CuAu-ordered Ga0.5Al0.5N, uniaxial strain ε = -1.5% along [001] by PBE → mean transverse normal strain 0.522 %
ordered Si0.5Ge0.25Sn0.25 (space group P-4m2), uniaxial strain ε = +0.8% along [110] by PBE → mean transverse normal strain -0.211 %
Hf2Ti2C3N (space group R-3m), uniaxial strain ε = +3% along [0001] by PBE → mean transverse normal strain -0.531 %
ordered In0.5Al0.5P (space group R3m), uniaxial strain ε = -1.2% along [11-20] by r²SCAN → mean transverse normal strain 0.310 %
Sn2Ge2Se3Te (space group Pm), uniaxial strain ε = +0.8% along [010] by rev-vdW-DF2 → mean transverse normal strain -0.268 %
CoNi3Ge2Si2 (space group P4mm), uniaxial strain ε = -1.6% along [001] by PBEsol → mean transverse normal strain 0.533 %
ordered Cr2S1.5Se1.5 (space group R3), uniaxial strain ε = +0.8% along [0001] by r²SCAN → mean transverse normal strain -0.185 %
ilmenite sodium niobium oxide, uniaxial strain ε = -1% along [11-20] by PBE → mean transverse normal strain 0.320 %
SrHfO3 (space group P4/mbm), -0.75% uniaxial strain along [110] by r²SCAN → mean transverse normal strain 0.128 %
ferroelectric LiNbO3 (space group R3c), -0.8% uniaxial strain along [0001] by PBEsol → mean transverse normal strain 0.219 %
ordered Sn0.3Si0.7 (space group R3m), uniaxial strain ε = +3% along [11-20] by PBEsol → mean transverse normal strain -0.809 %
HfZr2NbO8 (space group I-4), -2% uniaxial strain along [001] by PBE → mean transverse normal strain 0.216 %
Co-Al compound CoAl3 (space group Pm-3m), uniaxial strain ε = -3% along [111] by PBEsol (remark: doubtful) → mean transverse normal strain 0.831 %
HfTiZr2O8 (hafnium titanium zirconium oxide) (space group P-42m), uniaxial strain ε = -1.5% along [001] by PBE → mean transverse normal strain 0.440 %
CdGeS2 (space group I4/mcm), uniaxial strain ε = +0.75% along [001] by PBE+D3(BJ) → mean transverse normal strain -0.212 %
GaAl2PAs2 (space group P3m1), uniaxial strain ε = +1.5% along [0001] by PBE → mean transverse normal strain -0.273 %
Ruddlesden-Popper Ba2ZrO4, uniaxial strain ε = -1.5% along [110] by PBE → mean transverse normal strain 0.426 %
GeSi7C8 (space group P3m1), +1% uniaxial strain along [0001] by r²SCAN → mean transverse normal strain -0.079 %
LaErPAs (space group R3m), uniaxial strain ε = +0.5% along [0001] by PBE → mean transverse normal strain -0.152 %
Mg3SSeTe (space group P3m1), uniaxial strain ε = -1% along [11-20] by PBE → mean transverse normal strain 0.317 %
BaSrHgAs2 (barium strontium mercury arsenide) (space group P3m1), uniaxial strain ε = +3% along [1-100] by PBEsol → mean transverse normal strain -1.116 %
ScGaAlN3 (scandium gallium aluminum nitride) (space group I4mm), uniaxial strain ε = +3% along [110] by PBE → mean transverse normal strain -0.776 %
ordered Mg0.5Zn0.5O (space group P3m1), uniaxial strain ε = +3% along [11-20] by PBEsol → mean transverse normal strain -1.172 %
Hf2W2C3 (hafnium tungsten carbide) (space group R-3m), uniaxial strain ε = +0.5% along [0001] by PBE → mean transverse normal strain -0.100 %
GeBi3SbTe7 (space group P3m1), uniaxial strain ε = -1.2% along [11-20] by rev-vdW-DF2 → mean transverse normal strain 0.392 %
PbZnSSe (space group P3m1), -1.5% uniaxial strain along [1-100] by PBE+D3(BJ) → mean transverse normal strain 0.414 %
Bi2Sb2S3Se3 (space group R3m), uniaxial strain ε = +1% along [1-100] by PBE+D3(BJ) → mean transverse normal strain -0.335 %
Sr3MgPtO6 (space group R-3c), -1.6% uniaxial strain along [1-100] by PBE → mean transverse normal strain 0.421 %
zinc(II) sulfide (space group P3m1), uniaxial strain ε = +1.6% along [1-100] by r²SCAN → mean transverse normal strain -0.474 %
In2AlN3 (indium aluminum nitride) (space group P-3m1), uniaxial strain ε = -1.2% along [11-20] by PBEsol → mean transverse normal strain 0.330 %
AlSc3O6 (aluminum scandium oxide) (space group R3), uniaxial strain ε = -1.5% along [0001] by PBE → mean transverse normal strain 0.340 %
Mn-Ni-Al compound MnNiAl (space group P6_3/mmc), uniaxial strain ε = +1% along [1-100] by PBE → mean transverse normal strain -0.262 %